First-principles data

compound & space group & system & theory & remark & result \\
\hline
hydroxylated hexagonal La2O3(0001), with 10.0 OH per nm² & - & Cl atom (in AlCl2; bonded to Al; accepting an H bond from O; one of 2 alike) of the adsorbed product of the step O-H* + AlCl3 → O-AlCl2* + HCl, coverage 0.83 per nm² & r2SCAN on r2SCAN+rVV10 geometries & one of several forms of this termination; the surface is metastable, as it has a lower form; the product may have lower forms; a little less sure, as it converged slowly & Bader charge of Cl (with the core hole, counting its charge) 0.01 e; adsorbate's gain of Bader electrons with the core hole (which overstates the charge transfer) 0.14 \\
AlN(0001), with three F for every four top Al atoms & - & Cl atom (bonded to Al, and to Al of the surface; Cl-Al 2.39 Å, Cl-surface Al 2.24 Å) of intact adsorbed AlCl3, coverage 1.00 per nm² & r2SCAN on r2SCAN+rVV10 geometries & the slab has an unscreened polarization field; partly dissociated, with a bond stretched by over 18%; at best metastable, as a reacted form is lower; a bond of the surface opens & Bader charge of Cl (ground state) -0.79 e; Bader charge of Cl (with the core hole, counting its charge) -0.02 e; adsorbate's gain of Bader electrons with the core hole (which overstates the charge transfer) 0.17 \\
Si0.5Ge0.5(100)-p(2×2) (clean, asymmetric-dimer model) & - & Cl atom (bonded to Si of the surface) of reacted Si2Cl6 (split into Cl5Si2 (on Ge) and Cl (on Si)), coverage 0.82 per nm² & r2SCAN on r2SCAN+rVV10 geometries & one random arrangement of the alloy; other products may be lower & Bader charge of Cl (ground state) -0.76 e; Bader charge of Cl (with the core hole, counting its charge) -0.04 e; adsorbate's gain of Bader electrons with the core hole (which overstates the charge transfer) 0.17 \\
amorphous Si3N4 with 4.3 F and 4.3 NH per nm² & - & Cl atom (bonded to Al; one of 3 alike) of intact adsorbed AlCl3, coverage 0.86 per nm² & r2SCAN on r2SCAN+rVV10 geometries & one small patch, and a learned potential made the glass; the surface is metastable, as it has a lower form & Bader charge of Cl (ground state) -0.81 e; Bader charge of Cl (with the core hole, counting its charge) 0.02 e; adsorbate's gain of Bader electrons with the core hole (which overstates the charge transfer) 0.09; range of the initial-state Cl 2p3/2 shifts over the like atoms (highest less lowest) 0.39 eV \\
clean Cu(100) surface & - & Cl atom (in Cl3Si; bonded to Si, and to Cu of the surface; one of 2 alike) of reacted SiCl4 (split into Cl3Si (on Cu) and Cl (on Cu)), coverage 0.99 per nm² & r2SCAN on r2SCAN+rVV10 geometries & other products may be lower & Bader charge of Cl (ground state) -0.72 e; Bader charge of Cl (with the core hole, counting its charge) -0.08 e; adsorbate's gain of Bader electrons with the core hole (which overstates the charge transfer) 0.60 \\
clean Ge(100)-p(2×2) with buckled dimers & - & Cl atom (in Cl3Ti; bonded to Ti, and to Ge of the surface) of the adsorbed product of the step TiCl4 → TiCl3* + Cl*, coverage 0.78 per nm² & r2SCAN on r2SCAN+rVV10 geometries & the product may have lower forms & Bader charge of Cl (ground state) -0.59 e; Bader charge of Cl (with the core hole, counting its charge) 0.01 e; adsorbate's gain of Bader electrons with the core hole (which overstates the charge transfer) 0.39 \\
single Cl atom inserted into amorphous W2N & - & in one cell, at the highest saddle of the easiest endless path, with nearby atoms W 2.40, W 2.47, W 2.49, N 2.57, W 2.57, N 2.62, N 2.66, W 2.71, W 2.95 Å away & r²SCAN & a learned potential made the glass & Bader charge of Cl -0.73 e; rough partial volume of Cl 27.2 Å³; largest displacement of a host atom (one of N) 1.28 Å \\
clean Pd(111) surface & - & Cl atom (in Cl4W; bonded to W, and to Pd of the surface; one of 3 alike) of the adsorbed product of the step WCl5 → WCl4* + Cl*, coverage 0.95 per nm² & r2SCAN on r2SCAN+rVV10 geometries & the product may have lower forms & Bader charge of Cl (ground state) -0.48 e; Bader charge of Cl (with the core hole, counting its charge) 0.00 e; adsorbate's gain of Bader electrons with the core hole (which overstates the charge transfer) 0.72; range of the initial-state Cl 2p3/2 shifts over the like atoms (highest less lowest) 0.07 eV \\
bare InP (110) substrate & - & Cl atom (in Cl3Ti; bonded to Ti; one of 3 alike) of the adsorbed product of the step TiCl4 → TiCl3* + Cl*, coverage 0.68 per nm² & r2SCAN on r2SCAN+rVV10 geometries & the product may have lower forms & Bader charge of Cl (ground state) -0.58 e; Bader charge of Cl (with the core hole, counting its charge) 0.04 e; adsorbate's gain of Bader electrons with the core hole (which overstates the charge transfer) 0.35; range of the initial-state Cl 2p3/2 shifts over the like atoms (highest less lowest) 0.33 eV \\
single Cl atom inserted into amorphous Ti35Al15N50 & - & in one cell, at the most stable site, with nearby atoms Ti 2.39, Ti 2.47, Ti 2.52, Al 2.71, N 2.72, Ti 2.90, Ti 2.95 Å away & r²SCAN & a most stable site has a host atom moved to another place, and a lower one may have been missed; a learned potential made the glass & Bader charge of Cl -0.78 e; rough partial volume of Cl 15.3 Å³; change in the cell's magnetic moment on adding Cl -0.91 μB; largest displacement of a host atom (one of N) 2.45 Å \\
Ir(111)-(2×2)-O (θ = 1/4, fcc sites) & - & Cl atom (in Cl2Ga; bonded to Ga, and to Ir of the surface) of reacted GaCl3 (split into Cl2Ga (on Ir) and Cl (on Ir)), coverage 0.98 per nm² & r2SCAN on r2SCAN+rVV10 geometries & other products may be lower & Bader charge of Cl (ground state) -0.45 e; Bader charge of Cl (with the core hole, counting its charge) 0.04 e; adsorbate's gain of Bader electrons with the core hole (which overstates the charge transfer) 0.64 \\
hydroxylated w-ZnO(0001) with a bridging OH coverage of 5.6 nm⁻² & - & Cl atom (in Cl5Si2; bonded to Si; one of 5 alike) of reacted Si2Cl6 (split into Cl5Si2 (on O) and Cl (on Zn)), coverage 0.92 per nm² & r2SCAN on r2SCAN+rVV10 geometries & the slab has an unscreened polarization field; other products may be lower & Bader charge of Cl (ground state) -0.73 e; Bader charge of Cl (with the core hole, counting its charge) 0.03 e; adsorbate's gain of Bader electrons with the core hole (which overstates the charge transfer) 0.16; range of the initial-state Cl 2p3/2 shifts over the like atoms (highest less lowest) 0.62 eV \\
TiAl & P4/mmm, #123 & Cl interstitial defect, most stable site, Cl next to 1 Al and 4 Ti, host Al displaced off the lattice sites & r²SCAN & run without spin, though r2SCAN would give the crystal moments & Bader charge of Cl -1.35 e; Bader volume of Cl 17.2 Å³ \\
aminated m-HfO2(001) surface with bridging NH2 and bridging OH coverages of 3.8 and 3.8 nm⁻², respectively & - & Cl atom (bonded to Hf; one of 2 alike) of intact adsorbed HfCl4, coverage 0.95 per nm² & r2SCAN on r2SCAN+rVV10 geometries & the surface is metastable, as it has a lower form & Bader charge of Cl (ground state) -0.63 e; Bader charge of Cl (with the core hole, counting its charge) 0.09 e; adsorbate's gain of Bader electrons with the core hole (which overstates the charge transfer) 0.18 \\
2H-MoS2 & P63/mmc & Cl on S's site next to Ti on Mo's site, 2H polytype, at the measured lattice, charge -1, atom: Cl with 1 Ti at 2.47 Å, 2 Mo at 2.47 Å and 2 S at 3.12 to 3.18 Å, part of the defect & r²SCAN & - & Bader charge of Cl (ground state) -0.55 e \\
clean monoclinic ZrO2(-111) slab & - & Cl atom (in Cl3Si; bonded to Si, and to Zr of the surface; Cl-Si 2.26 Å, Cl-surface Zr 2.66 Å) of the adsorbed product of the step SiCl3* → SiCl2* + Cl* (earlier: Si2Cl6 dissociates at its bond to SiCl3; SiCl3 = trichlorosilyl), coverage 0.75 per nm² & r2SCAN on r2SCAN+rVV10 geometries & the product may have lower forms & Bader charge of Cl (ground state) -0.72 e; Bader charge of Cl (with the core hole, counting its charge) -0.03 e; adsorbate's gain of Bader electrons with the core hole (which overstates the charge transfer) 0.22 \\
Al2O3(0001) (α phase, clean surface) & - & Cl atom (bonded to Al of the surface; one of 2 alike) of reacted WOCl4 (split into Cl2OW (on Al and O) and 2 × Cl (on Al)), coverage 0.73 per nm² & r2SCAN on r2SCAN+rVV10 geometries & other products may be lower & Bader charge of Cl (ground state) -0.83 e; Bader charge of Cl (with the core hole, counting its charge) 0.02 e; adsorbate's gain of Bader electrons with the core hole (which overstates the charge transfer) 0.14; range of the initial-state Cl 2p3/2 shifts over the like atoms (highest less lowest) 0.26 eV \\
bare TiN (100) substrate & - & Cl atom (bonded to Ti of the surface; one of 2 alike) of the adsorbed product of the step TiCl3* → TiCl2* + Cl* (earlier: TiCl4 dissociates at its bond to Cl), coverage 0.86 per nm² & r2SCAN on r2SCAN+rVV10 geometries & the product may have lower forms & Bader charge of Cl (ground state) -0.66 e; Bader charge of Cl (with the core hole, counting its charge) 0.00 e; adsorbate's gain of Bader electrons with the core hole (which overstates the charge transfer) 0.49 \\
bare MgO (100) substrate & - & Cl atom (bonded to Mg of the surface) of the adsorbed product of the step TiCl4 → TiCl3* + Cl*, coverage 0.71 per nm² & r2SCAN on r2SCAN+rVV10 geometries & the product may have lower forms & Bader charge of Cl (ground state) -0.86 e; Bader charge of Cl (with the core hole, counting its charge) 0.01 e; adsorbate's gain of Bader electrons with the core hole (which overstates the charge transfer) 0.12 \\
single Cl atom inserted into amorphous Al60Ti40 & - & in one cell, at the highest saddle of the easiest endless path, with nearby atoms Ti 2.26, Al 2.29, Ti 2.33, Ti 2.34 Å away & r²SCAN & a learned potential made the glass & Bader charge of Cl -1.17 e; rough partial volume of Cl 24.4 Å³; change in the cell's magnetic moment on adding Cl 0.14 μB; largest displacement of a host atom (one of Al) 0.87 Å \\